Calculations on the etch step (*Si)2GeH2 + H(g) → (*Si)GeH3 + *Si• (H• breaking the Ge-Si back bond, from the Ge side; once the site has reacted with 1 H2) on Si<sub>0.5</sub>Ge<sub>0.5</sub>(100)-(2×1) with one H per dimer atom (site with one Ge atom initially bonded to two H (1.53, 1.54 Å) and two Si (2.39, 2.40 Å), 1.22 nm² surface cell) with RPBE//r2SCAN+rVV10 (remark: not checked against measurements; one random arrangement of the alloy) yield an energy of reaction, separated reactants to product of -0.87 eV. Calculations on the reaction Si-O + HF → Si-F + H-O of one molecule with one Si-O bond in amorphous SiO2 of ordinary density, built by bond switching (at one 1.62 Å bond picked as typical, with the attacked Si bonded to 4 O, and the leaving O to 2 Si at an angle of 157° to the bond) with r2SCAN on r2SCAN+rVV10 geometries (remark: the same calculation in r2SCAN+rVV10 missed its lab check on reaction energies; the glass is a bond-switching model) yield an overall reaction energy from the free gas molecule and guest-free glass to the product (negative if downhill) of 0.26 eV. Calculations on CH<sub>3</sub>CH* dissociation to CH<sub>3</sub>C* + H* at the (111) surface of platinum with rev-vdW-DF2 (remark: not checked against measurements) yield a reaction energy at infinite separation of the adsorbed species of -0.82 eV. With r2SCAN+rVV10//rev-vdW-DF2, we obtain for HCOOH* dissociation to CHOH* + O* at the (111) surface of molybdenum (remark: not checked against measurements) a reaction energy at infinite separation of the adsorbed species of -0.53 eV.